Calculated properties

Within DFT (r2SCAN), an added sulfur atom in amorphous MoN (in one cell, at the highest saddle of the easiest endless path, with nearby atoms N 1.64, Mo 2.30, Mo 2.42, Mo 2.44, Mo 2.71, Mo 2.72 Å away) (remark: a learned potential made the glass) is found to have a S Bader charge of -0.04 e, a rough estimate of the partial volume of sulfur of 14.0 Å^3 and a max. displacement u_max of the host atoms (reached by N) of 0.65 Å. The etch step (*Ge)2GeH2 + H(g) → (*Ge)GeH3 + *Ge• (H• breaking the Ge-Ge back bond; once the site has reacted with 1 H2) on (111) surface of germanium with every outermost atom terminated by a single hydrogen atom (1.25 nm² supercell) was studied in HSE06-D3(BJ)//r2SCAN+rVV10 (remark: includes the relief of any strain from the step before; its k-points omit Γ, so the gap may be too wide), where its calculated band gap of the thin slab with adsorbed products, including surface states equals 0.74 eV. Within optB88-vdW//rev-vdW-DF2, adsorbed I atom on the Si-terminated (101̄2) surface of NbSi₂ carrying 13.7 preadsorbed Si per nm² (1.53 nm² surface supercell) (remark: the same calculation in rev-vdW-DF2 missed its lab check on clean surfaces; the surface itself rearranges; the layer has a lower arrangement that the search missed) is found to have an adsorption energy, with more negative values meaning stronger binding of -2.74 eV and a change in E_ads with respect to the pristine surface (positive = less strongly bound) of 0.03 eV. Within DD-r2SCAN, tellurium replacing arsenic next to carbon replacing arsenic in zincblende aluminum arsenide (#216) (ground-state configuration in each charge state) (remark: not checked against measurements) is found to have a relaxation volume of the defect with charge 0 of -18.0 Å^3, a biaxial strain coefficient of the defect formation energy ((001) plane, tensile positive), lowest value over all orientations, charge state 0 of 83 meV/%, a largest (most positive or least negative) strain derivative of the formation energy among defect orientations, (001) biaxial tension, q = 0 of 96 meV/%, a strain derivative of the defect formation energy for uniaxial stress along [110] (tensile strain positive), charge state 0, minimum over defect orientations of 33 meV/% and a highest slope of formation energy vs. tensile strain among defect orientations, uniaxial stress along [110], charge 0 of 48 meV/%. An O atom (neighbours Zn at 1.91 Å (which has 4 O), Zn at 1.98 Å (5 O), In at 2.07 Å (6 O), Zn at 2.12 Å (5 O)) in a-InZnO (In:Zn = 1:2) (quenched, defect-free, sample ID 2, 1 eV broadening applied, energy calibrant: measured ZnO peak) was studied in r2SCAN with a full core hole (remark: not checked against measurements; a learned potential made the glass), where its maximum cross-section σ_max of the 1st of 2 O K-edge absorption peaks equals 0.78 Mb and its O K-edge absorption cross section at the 2nd of 2 peaks equals 1.01 Mb. A surface O atom (bonded to 2 Hf, and to Zr of the adsorbate; 0.1 Å above the adsorbate-free surface's top heavy atom) beside the adsorbed product of the step ZrCp(NMe2)3 → Zr(C5H5)(NMe2)2* + NMe2* on clean monoclinic HfO₂(1̄11) slab (coverage 0.76 × 10¹⁴ cm⁻²) was studied in r2SCAN on r2SCAN+rVV10 geometries (remark: the product may have lower forms), where its Q_Bader of O (ground state) equals -1.26 e and its QTAIM charge of O in the presence of the core hole, including the hole's charge equals -0.78 e. Within hybrid DFT (HSE06), the gallium self-interstitial next to cadmium replacing gallium in wurtzite gallium nitride (charge +1, spin 1/2, about Cs symmetry, nucleus: N with 5 Ga at 2.00 to 2.17 Å, 2.02 Å from the atom with the most spin, mean of 2 alike) (remark: this charge is never the stable one) is found to have a principal component of A(¹⁴N) with the smallest absolute value of 31.4 MHz, a principal component of A(¹⁴N) with the second-largest magnitude of 31.5 MHz, a ¹⁴N hyperfine A-tensor eigenvalue with the largest absolute value of 39.8 MHz and a core-polarization correction to the ¹⁴N Fermi-contact hyperfine coupling of -2.15 MHz. An ordered monolayer of the phosphonic acid C11H23O3P (R-PO(OH)2 → RPO3H* + H*, R = undec-10-enyl, H* on a surface anion) on clean AlN(101̄0) surface (molecular coverage 3.24 nm⁻², 1 per periodic cell) was studied in r2SCAN+rVV10 on rev-vdW-DF2 geometries (remark: not checked against measurements; protons moved, so the layer isn't quite the equation's product), where its energy change per molecule on reaction of the gas with the uncoated surface (negative if energy is released) equals -7.68 eV. Al lattice sites left vacant at random in trinickel aluminide (Ni₃Al) (#221) (defect concentration 48% on the Al sublattice, 12.0 per 100 sites overall, FM starting configuration) was studied in r2SCAN on PBEsol geometries (remark: any ferromagnetism of this host is weak, and may not be real; the lattice partly rebuilt itself on relaxing; a cell changed shape, which a film might not allow; this functional tends to overestimate metals' moments), where its electronic density of states at the Fermi energy, N(E_F) equals 0.91 states/(eV atom). Within hybrid DFT (HSE06), the silicon self-interstitial in 3C-silicon carbide (#216) (3C polytype, charge +2, spin 1, about C3v symmetry, nucleus: C with 4 Si at 1.82 to 1.90 Å, 3.66 Å from the atom with the most spin, mean of 9 alike) (remark: the ground state is unsure; the cell is far too small for this state) is found to have a smallest-magnitude principal value of the ¹³C hyperfine tensor of 12.5 MHz, a ¹³C hyperfine principal value A_2 (intermediate in magnitude) of 12.6 MHz, a largest-magnitude principal value of the ¹³C hyperfine tensor of 12.7 MHz and a core-polarization correction to the ¹³C Fermi-contact hyperfine coupling of 0.61 MHz. hydrogen interstitial in a-Ga₂O₃ (model 3 (180 atoms/cell)) was studied in HISS (remark: a learned potential made the glass; the activation energy is too high, to judge by measurements), where its percolation threshold energy for long-range hopping above the most stable site, charge state +1 equals 1.19 eV. Within HSE06 on r2SCAN+rVV10 geometries, O-deficient, Y-doped monoclinic HfO₂ (P21/c), 6.25% of cation sites holding Y and 1.56% of O sites empty for charge neutrality (polar-phase (001) in-plane lattice, ε_∥ = +3%, this phase in its lowest-energy epitaxial orientation, single quasirandom Hf₃₀Y₂O₆₃ supercell) (remark: not checked against measurements) is found to have a total energy difference with respect to the Pca2_1 ferroelectric film of -113.6 meV per formula unit. the reaction Mo(C6H6)2(g) + 8/3 SiH3Cl(g) → MoSi2(s) + 2 C6H6(g) + 2/3 SiCl4(g) + 4 H2(g) was studied in optB88-vdW//rev-vdW-DF2 (remark: this method missed its lab check, putting depositions too far uphill), where its reaction energy (electronic) equals -3.03 eV, its free energy change of the reaction at 200 °C, 1 bar of each gas equals -4.63 eV, its free energy change of the reaction at 300 °C, 1 bar of each gas equals -4.94 eV and its free energy change of the reaction at 400 °C, 1 bar of each gas equals -5.25 eV. an AB-type thermal ALD process for Mo on Mo(111) (A = Mo((CH₃)₃CN)2(N(CH₃)₂)2, B = Al(CH₃)₃) (doses: 10 Pa for 2 s then 100 Pa for 10 s, with 5 s purges) was studied in a mean-field microkinetic model on optB88-vdW//rev-vdW-DF2 (worse than guessing on published processes) (remark: this model missed its lab check; the model has no sink for the precursor's carbon, so any that stays limits growth; no growth of Mo, with solid C favoured; that may be false, as this functional puts deposition too far uphill), where its net Mo gain per ALD cycle at a substrate temperature of 100 °C equals 0.00 atoms/nm², its net Mo gain per ALD cycle at a substrate temperature of 200 °C equals 0.00 atoms/nm², its net Mo gain per ALD cycle at a substrate temperature of 300 °C equals 0.00 atoms/nm² and its net Mo gain per ALD cycle at a substrate temperature of 400 °C equals 0.00 atoms/nm². A vacancy of Al in theta-Al2O3 (C2/m) (on the Al site with 4 O neighbours at a mean 1.77 Å, net spin 2 μB at charge -1 and 1 μB at charge -2, in a metastable form at charge -2) was studied in hybrid DFT (HSE06), where its ΔQ (-1/-2) equals 1.57 amu^½ Å and its largest atomic displacement between the -1 and -2 charge states equals 0.16 Å. the Si(OH)-Si bond at a vertex of a ten-atom silicon cage with H caps, as on Si(111), under aqueous H₂O₂/NH₃ oxidation (explicit solvation +3 H2O, 1 M etchant, components pre-bound, alternative to the lowest path located, stepwise oxidation) was studied in r2SCAN-D4/SMD//B3LYP-D4 (remark: this method missed its lab check), where its ΔG‡(25 °C, largest rise from reactants or any earlier minimum) equals 39.9 kJ mol⁻¹. Within DFT (r2SCAN), an In atom (with a share of the trapped electrons; neighbours O at 2.07, 2.17, 2.20 and 2.27 Å; nearest metal In at 2.79 Å; 2.82 Å from the defect) at interstitial H (charge -1; as a hydroxyl; nearest metals Ga at 2.4 Å, In at 2.8 Å, In at 3.0 Å, In at 3.2 Å and Ga at 3.2 Å) in amorphous In-Ga-Zn oxide (In:Ga:Zn = 3:2:1) (remark: such values missed their lab check, which had only other elements; a learned potential made the glass; it may ionize in a larger cell; metals trap two of the electrons, and in HSE06 such forms are almost never as stable as charge +1; includes a lasting rearrangement of the glass; the sign means little, as η is near 1) is found to have a C_Q(¹¹⁵In) of -342 MHz and an asymmetry parameter of the nuclear quadrupole interaction of 0.97. Ga–O bond cleavage in Ga(OH)F(H₂O)-OGa(OH)₂(H₂O) (a cluster model of Ga₂O₃) by H₂O₂ in aqueous solution with the reagent's O–O bond left intact (plus 3 explicit H2O, etchant conc. 1 M, route beginning with attachment of the incoming group to the metal) was studied in ωB97M-V/C-PCM//B3LYP-D4 (remark: this method missed its lab check; the metal has fewer neighbors than in many solids, so may react far more easily than its film; the metal may hold too few waters; ωB97M-V's barriers on metals are below measured ones; forms with a further bridge, which can be much lower, were left out), where its per-bond log10 TST rate (rate in s⁻¹) for 1 M etchant at T = 25 °C equals 5.2. Within hybrid DFT (HSE06), Os on Ga's site in InGaZnO4 (P2/m) (Ga and Zn ordered in rows, charge 0, spin 3/2, about Cs symmetry, nucleus: Zn with 4 O at 1.96 to 2.01 Å, 3.54 Å from the atom with the most spin, mean of 2 alike) (remark: the isotropic part lacks core polarization) is found to have an a_iso(⁶⁷Zn) of 3.49 MHz and a ⁶⁷Zn dipolar hyperfine coupling T (A∥ = a_iso + 2T) of 0.25 MHz. An O atom (bonded to 4 Zn; 3.58 Å from the defect) at an O vacancy holding one H (charge -1; as H on metal; the missing O was bonded to 4 Zn; nearest metals Zn at 1.7 Å, Zn at 1.8 Å, Zn at 1.9 Å, Zn at 2.1 Å and Zn at 3.2 Å) in a-InZnO (In:Zn = 1:5) was studied in DFT (r2SCAN) (remark: not checked against measurements; a learned potential made the glass; it may ionize in a larger cell; metals trap two of the electrons, and in HSE06 such forms are almost never as stable as charge +1; without the cell's charged background, about 0.2 eV higher per unit of positive charge; with the core hole its sign may differ), where its initial-state ΔBE(O 1s) vs. the O mean in the defect-free film equals -0.15 eV and its initial-state O 1s core-level binding energy shift relative to the same atom in the defect-free structure equals -0.15 eV. Within rev-vdW-DF2, an ordered monolayer of the alcohol C10H5F17O (R-OH → RO* + H*, R = 1H,1H,2H,2H-perfluorodecyl, H* on a surface anion) on bare monoclinic ZrO2(001) (1.86 molecules per nm², 1 per cell) (remark: not checked against measurements; the surface may rebuild to a lower form; the reference surface relaxed to a lower form) is found to have an energy change per molecule on reaction of the gas with the uncoated surface (negative if energy is released) of -2.82 eV and an area-normalized reaction energy with respect to the uncoated substrate and the vapor (negative values favorable) of -5.3 eV/nm². Within DFT-PBEsol, a single Cr adatom on Pd(100) is found to have an adatom–surface-atom exchange energy of -0.327 eV. Within RPBE, Mo-for-Si substitution at the Si-terminated CoSi₂(111)/N-terminated TaN(0001) (WC-type) CSL interface (0.86 nm² of interface per solute atom, surface cell ratio 7:12, relative rotation 10.9°, residual TaN strain -2.2% / -2.2%) (remark: the same calculation in r2SCAN missed its lab check; an idealized interface, with no sites tried inside the TaN; a lower structure may exist; the clean interface may be only metastable; the conductor would break within itself first; the fracture surfaces are metastable) is found to have a solute-induced change in the work of separation per solute atom in the Rice-Wang model, solute on the CoSi₂ side after fracture (negative = embrittling) of 0.52 eV. A Ga atom (bonded to 4 O at 1.82 to 1.91 Å) (the lower in coupling of 2 such) in amorphous Ga-Zn oxide (Ga:Zn = 5:1) (defect-free, quenched sample 3) was studied in LAK on r2SCAN geometries (remark: such values missed their lab check; a learned potential made the glass), where its NQCC C_Q for Ga-71 equals 17.5 MHz. An O atom (in C4H10AlO; bonded to C and Al) of reacted AlMe2(OiPr) (split into C4H10AlClO (with Cl from the slab, with no bond to the surface) and CH3 (on Ge)) on Cl:Si₀.₅Ge₀.₅(100)-(2×1) with both atoms of every dimer singly Cl-terminated (coverage 0.82 × 10¹⁴ cm⁻²) was studied in HSE06 ΔSCF on r2SCAN+rVV10 geometries (remark: not checked against measurements; one random arrangement of the alloy; other products may be lower), where its O 1s binding energy shift relative to O bonded to C and Al in gas-phase AlMe2(OiPr) equals -0.46 eV. Within hybrid DFT (HSE06), iron replacing gallium in zincblende gallium arsenide (#216) (ground-state configuration in each charge state) is found to have a ΔE^f (q = 0, hydrostatic, ΔV/V_0 = -1.5%) of -1 meV, a ΔE^f (q = 0, hydrostatic, ΔV/V_0 = +1.5%) of 1 meV, a ΔE_form (-2% biaxial strain, (001) plane, q = 0) of -14 meV, a ΔE_form (+2% biaxial strain, (001) plane, q = 0) of -8 meV, a formation energy relative to the unstrained crystal at -1% strain under [110] uniaxial stress, defect charge 0 of -2 meV and a formation energy relative to the unstrained crystal at +1% strain under [110] uniaxial stress, defect charge 0 of -2 meV. Within hybrid DFT (HSE06), O_i in the interfacial region of SiO₂ on Si(110) (4.8 Å inside a-SiO₂ from interface 1, Si coordination number 2 (q = 0) and 2 (q = -2)) (remark: one site in one model; one charge is only metastable; the defect moves or rebonds away from this site; not converged with the cell's size; its depth differs with its charge; this method missed its lab check; includes rebonding) is found to have a ΔQ (-1/-2) of 11.1 amu^½ Å. Within hybrid DFT (HSE06), a Si vacancy with added 4 H near the interface of pseudomorphic Si0.75Ge0.25 on Si(001) (3.4 Å into the Si from interface 1) (remark: one site in one model; a nearby site is lower; a lower state of another sort isn't counted; not checked against measurements) is found to have an energy required to remove 4 H as free atoms, with the charge staying at 0 of 12.19 eV, a binding energy w.r.t. 4 gas-phase H atoms (positive when bound), Fermi level at the valence band edge of Si₀.₇₅Ge₀.₂₅ of 12.19 eV and a binding energy relative to 4 atomic H (positive if bound), Fermi level at the center of the Si₀.₇₅Ge₀.₂₅ bandgap of 12.19 eV. Within PBEsol + harmonic transition-state theory on rescaled r2SCAN geometries and vibrations, interstitial oxygen diffusion in vanadium disilicide (VSi₂) (#180) (along [001], the slowest diffusion direction) (remark: not checked against measurements; a lower path may have been missed) is found to have a log₁₀[D(100 °C)/(m² s⁻¹)] of -15.9, a log₁₀[D(400 °C)/(m² s⁻¹)] of -11.7, a log₁₀[D(800 °C)/(m² s⁻¹)] of -9.8, an activation energy for diffusion from the Arrhenius slope at 400 °C of 0.70 eV and a base-10 logarithm of the Arrhenius prefactor for diffusion in m²/s at 400 °C of -6.5. gaseous Co(C2Me2)(CO)2(NO) (name: (2-butyne)dicarbonyl(nitrosyl)cobalt) was studied in B2GP-PLYP-D3(BJ)//ωB97X-D3(BJ) (remark: not checked against measurements), where its adiabatic ionization energy (AIE) equals 7.14 eV and its adiabatic electron affinity E_ea equals 1.05 eV. A random distribution of As on the W sublattice of tungsten (W) (#229) (3.0 for every 100 atomic sites of the perfect crystal) was studied in DFT-PBEsol, where its electronic density of states at the Fermi energy, N(E_F) equals 0.45 states/(eV atom). Within LAK on r2SCAN geometries, an O atom (bonded to 4 In; 3.63 Å from the defect) at an O vacancy holding one H (charge +1; as H on metal; the missing O was bonded to 3 In and 1 Ga; nearest metals Ga at 2.0 Å, In at 2.1 Å, In at 2.2 Å, In at 2.4 Å and In at 3.6 Å) in a-InGaO (In:Ga = 3:1) (remark: such values missed their lab check; a learned potential made the glass) is found to have a C_Q (e²qQ/h) of ¹⁷O of 2.52 MHz.